Calculated properties

a-Al₃₆.₂Si₃.₁O₆₀.₆ / r2SCAN with HSE06's shift (remark: a learned potential made the glass) / computed Tauc gap: 5.63 eV / refractive index at 633 nm: 1.682
a-B₂₅.₈Al₅.₆Mg₅.₂Si₃.₆O₅₉.₇ / r2SCAN+rVV10 (remark: a learned potential made the glass) / density: 2.252 g/cm³ / Young's modulus: 53.9 GPa / mean coordination of the cations: 3.57 / mean bond length: 1.589 Å / formation energy: -2.72 eV/atom
amorphous germanium-antimony-tellurium-selenium (14 at.% Ge, 9 at.% Sb, 16.2 at.% Te and 60.8 at.% Se) / DFT-HSE06 (remark: a learned potential made the glass) / computed gap without tail states: 1.91 eV
a-La₂₅Hf₁₃.₄O₅₆N₅.₅ / r2SCAN+rVV10 (remark: a learned potential made the glass) / density: 7.264 g/cm³ / Young's modulus: 93.9 GPa / mean coordination of the cations: 6.37 / mean bond length: 2.364 Å / formation energy: -3.52 eV/atom
a-Sn₁₃.₄In₁₁.₃Si₁₀.₆O₆₄.₈ / DFT-r2SCAN (remark: a learned potential made the glass) / static dielectric constant: 11.2
a-IGTO (Sn:Ga:In = 54:25:21) / r2SCAN+rVV10 (remark: a learned potential made the glass) / density: 6.403 g/cm³ / Young's modulus: 125 GPa / mean coordination of the cations: 5.62 / mean bond length: 2.055 Å / formation energy: -1.82 eV/atom
amorphous germanium-arsenic-tellurium (27 at.% Ge, 12 at.% As and 61 at.% Te) / r2SCAN with HSE06's shift (remark: a learned potential made the glass) / refractive index at 1550 nm: 4.479
a-Bi₅.₈Te₂₈.₅O₆₅.₇ / r2SCAN with HSE06's shift (remark: a learned potential made the glass) / computed Tauc gap: 3.68 eV / refractive index at 633 nm: 2.178
a-Zr₁₄.₃Hf₁₁.₂Al₉.₄O₆₅.₁ / DFT-r2SCAN (remark: a learned potential made the glass) / static dielectric constant: 17.4
amorphous Hf52Mg19La15Sr14 oxide / r2SCAN with HSE06's shift (remark: a learned potential made the glass) / computed Tauc gap: 5.56 eV / refractive index at 633 nm: 1.979
amorphous Al53Mg24Ca17B6 oxide / DFT-r2SCAN (remark: a learned potential made the glass) / static dielectric constant: 8.94
a-(Sn₀.₇₆Hf₀.₂₄)O₂ / r2SCAN+rVV10 (remark: a learned potential made the glass) / density: 7.148 g/cm³ / Young's modulus: 128 GPa / mean coordination of the cations: 6.01 / mean bond length: 2.077 Å / formation energy: -2.20 eV/atom